DFT results

Formula; Space group; System; Method; Remark; Result
BaZn₂P₂O₈; P2₁/c; antisite Zn on the Ba sublattice (ZnBa); r2SCAN with HSE06 band edges; -; "unpaired electrons (charge +1) 1; unpaired electrons (charge 0) 0.00; unpaired electrons (charge -2) 0.00"
BaLaAuSeS2; Cmcm; K on Ba's site; r2SCAN+rVV10 with HSE06 band edges; further charges may be stable; "unpaired electrons (charge 0) 1; unpaired electrons (charge -1) 0.00"
zinc telluride (ZnTe); F4̄3m; Ta dopant on a Zn site (TaZn); r2SCAN+rVV10 with HSE06 band edges; -; "unpaired electrons (charge +2) 1; unpaired electrons (charge +1) 2; unpaired electrons (charge 0) 3"
epsilon-indium sulphide; -; missing In atom (VIn); r2SCAN with HSE06 band edges; -; "unpaired electrons (charge +3) 0.00; unpaired electrons (charge +2) 1; unpaired electrons (charge +1) 0.00; unpaired electrons (charge -1) 0.00; unpaired electrons (charge -3) 0.00"
calcium tetraborate (CaB₄O₇); Pmn2₁; native Ca interstitial (Caᵢ); r2SCAN with HSE06 band edges; further charges may be stable; "unpaired electrons (charge +2) 0.00; unpaired electrons (charge +1) 1"
CsNiCl3-type cesium cadmium tribromide; -; Ag dopant on a Cd site (AgCd); r2SCAN+rVV10 with HSE06 band edges; -; "unpaired electrons (charge 0) 1; unpaired electrons (charge -1) 0.00"
CuLaS₂; P2₁/c; missing S atom (VS), 4e site (0.42, 0.12, 0.72); r2SCAN with HSE06 band edges; further charges may be stable; "unpaired electrons (charge +2) 0.00; unpaired electrons (charge 0) 0.00; unpaired electrons (charge -1) 1; unpaired electrons (charge -2) 0.00"
SnSr₂S₄; Ama2; antisite Sr on the Sn sublattice (SrSn); r2SCAN+rVV10 with HSE06 band edges; -; "unpaired electrons (charge +3) 1; unpaired electrons (charge +2) 0.00; unpaired electrons (charge 0) 0.00; unpaired electrons (charge -2) 0.00"
ferroelectric orthorhombic hafnium dioxide; -; interstitial Pd atom (Pdᵢ); r2SCAN with HSE06 band edges; further charges may be stable; "unpaired electrons (charge +4) 0.00; unpaired electrons (charge +2) 0.00; unpaired electrons (charge +1) 1; unpaired electrons (charge 0) 0.00; unpaired electrons (charge -2) 0.00; unpaired electrons (charge -3) 1"
scheelite-type lutetium vanadate; -; native O interstitial (Oᵢ); r2SCAN with HSE06 band edges; -; "unpaired electrons (charge +2) 0.00; unpaired electrons (charge +1) 1; unpaired electrons (charge 0) 0.00; unpaired electrons (charge -2) 0.00"
sinoite (disilicon dinitride oxide); -; Cu dopant on a Si site (CuSi); r2SCAN with HSE06 band edges; -; "unpaired electrons (charge +1) 2; unpaired electrons (charge 0) 3; unpaired electrons (charge -1) 2; unpaired electrons (charge -2) 1; unpaired electrons (charge -3) 0.00"
ordered Hf₀.₈₇₅Zr₀.₁₂₅O₂; P1̄; missing Zr atom (VZr); r2SCAN with HSE06 band edges; further charges may be stable; "unpaired electrons (charge +1) 1; unpaired electrons (charge 0) 0.00; unpaired electrons (charge -3) 1; unpaired electrons (charge -4) 0.00"
K₂GeSe₃; P1̄; missing Ge atom (VGe); r2SCAN+rVV10 with HSE06 band edges; -; "unpaired electrons (charge +2) 0.00; unpaired electrons (charge +1) 1; unpaired electrons (charge 0) 0.00; unpaired electrons (charge -2) 0.00"
BaTi4O9; Pmmn; Mn on Ti's site, site 4e at 0.25 0.63 0.25; r2SCAN with HSE06 band edges; further charges may be stable; "unpaired electrons (charge 0) 3; unpaired electrons (charge -1) 4; unpaired electrons (charge -2) 5"
Ba4Zr3O10; I4/mmm; K on Ba's site, site 4e at 0 0 0.3; r2SCAN with HSE06 band edges; -; "unpaired electrons (charge +1) 0.00; unpaired electrons (charge 0) 1; unpaired electrons (charge -1) 0.00"
VMgBiO₅; P2₁/c; antisite Mg on the Bi sublattice (Mg_Bi); r2SCAN with HSE06 band edges; -; "unpaired electrons (charge +1) 0.00; unpaired electrons (charge 0) 1; unpaired electrons (charge -1) 0.00"
Sr3WO6; R-3; C on O's site, site 18f at 0.03 0.18 0.41; r2SCAN with HSE06 band edges; further charges may be stable; "unpaired electrons (charge +4) 0.00; unpaired electrons (charge +3) 1; unpaired electrons (charge +2) 0.00; unpaired electrons (charge +1) 1; unpaired electrons (charge -2) 0.00"
HoNaRb₂F₆; I4/m; Ba dopant on a Rb site (BaRb); r2SCAN with HSE06 band edges; further charges may be stable; "unpaired electrons (charge +1) 0.00; unpaired electrons (charge 0) 1"
Nb₂O₁₄S₃; Pna2₁; interstitial Li atom (Liᵢ); r2SCAN with HSE06 band edges; -; "unpaired electrons (charge +1) 0.00; unpaired electrons (charge 0) 1"
BeSnAsP; I212121; Sn vacancy; r2SCAN with HSE06 band edges; -; "unpaired electrons (charge +1) 1; unpaired electrons (charge 0) 0.00"
orthorhombic vanadia; Pmmn; C dopant on an O site (C_O), 4e site (0.25, 0.57, 1.0); r2SCAN+rVV10 with HSE06 band edges; further charges may be stable; "unpaired electrons (charge +4) 0.00; unpaired electrons (charge +2) 0.00; unpaired electrons (charge +1) 1"
luzonite-type In₀.₂₅Ga₀.₇₅N; -; missing In atom (VIn); r2SCAN with HSE06 band edges; -; "unpaired electrons (charge +3) 0.00; unpaired electrons (charge +1) 0.00; unpaired electrons (charge 0) 3; unpaired electrons (charge -1) 2; unpaired electrons (charge -2) 1"
MgTi₂O₁₀P₂; P2₁/c; native O interstitial (Oᵢ); r2SCAN with HSE06 band edges; -; "unpaired electrons (charge +2) 2; unpaired electrons (charge +1) 1; unpaired electrons (charge 0) 0.00; unpaired electrons (charge -2) 0.00"
Bi₂Si₂O₇; C2/m; native O interstitial (Oᵢ); r2SCAN with HSE06 band edges; -; "unpaired electrons (charge +1) 1; unpaired electrons (charge 0) 0.00; unpaired electrons (charge -1) 1; unpaired electrons (charge -2) 0.00"